First-principles data

TaZn₂ (P6₃/mmc), Ga replacing Zn (GaZn) (6-fold site), 12.5% Ga by HSE12 -> near-Fermi-level density of states (DOS, window half-width ≈ 0.4 eV) 0.265 states/eV per atom
Hf₂NbCN₂ (110) surface (I4mm), 6.7 Å film by hybrid DFT (HSE06) -> near-Fermi-level density of states (DOS, window half-width ≈ 0.2 eV) 0.197 states/eV per atom
LaNiGa (P63/mmc) by PET-OMat-S (machine-learned potential) (remark: doubtful: it relaxed to a cell whose proportions differ from the given one's by over 8%; without LO-TO splitting) -> maximum zone-center phonon frequency (no LO-TO splitting) 184 1/cm
vanadium metal (V), thin (0001)-oriented layer, about 11 Å thick, with Ti for the outermost V by BEEF-vdW -> near-Fermi-level density of states (DOS, window half-width ≈ 0.2 eV) 1.676 states/eV per atom
ordered CuGa₀.₅Al₀.₅Se₂ (I4̄2m), Cd replacing Al (CdAl), 1 in 5 by r²SCAN+D3(BJ)-ATM -> substitutional energy 1.07 eV
Ba₂Sr₃Ga₅Sn (P6̄m2), neutral Ba self-interstitial (Baᵢ), 33-atom cell, from the pure elements by PET-OMat-S (machine-learned potential) -> ΔE_f 3.19 eV
Sn2GeCl8 (P21/c) by DFT (LDA) (remark: doubtful: it includes the strain energy of another functional's geometry) -> E_form -1.02 eV per atom
Ba2LaTaO6 (C2/m) by DD-r²SCANH -> theoretical band-gap energy 5.86 eV
Fr₂AsCl₅ (I4mm), neutral vacancy on the Cl sublattice (VCl) (site 2 of 2), 32-atom cell by HISS (remark: doubtful) -> theoretical width of the largest electronic gap close to E_F 2.577 eV
CdPb3SSeTe2 (Fmmm) by PET-OMAD-S (machine-learned potential) (remark: doubtful: the cell and its end members may not have kept one structure) -> E_mix (ref. Pb₄SSeTe₂ and Cd₄SSeTe₂, both Pmmm) -4.267 meV/atom
Ge9Si (I-4) by DFT (r2SCAN) -> lattice parameter a 8.924 Å, c-axis lattice parameter 5.647 Å
MgHgZn₄Te₆ (P3m1) by DFT-PBEsol -> bulk modulus B 45 GPa
TaPd₂ (100) surface (Immm), 7.1 Å film by r²SCAN+SOC -> WF 4.46 eV
Sn₂SbTe₄ (Fdd2) by HLE17 -> near-Fermi-level density of states (DOS, window half-width ≈ 0.4 eV) 0.461 states/eV per atom
Cs₂MnBr₆ (Fm3̄m) by MACE-MPA-0 (machine-learned potential) -> polycrystalline longitudinal sound velocity 1.835 km/s, polycrystalline shear wave velocity 1.094 km/s, θ_D from the mean sound velocity 107.5 K
Sc₂HfS₄ (Cmmm), neutral vacancy on the Sc sublattice (VSc), 28-atom cell, from the pure elements by r²SCAN+SOC (remark: doubtful: it includes the strain energy of another functional's geometry) -> ΔE_f 2.23 eV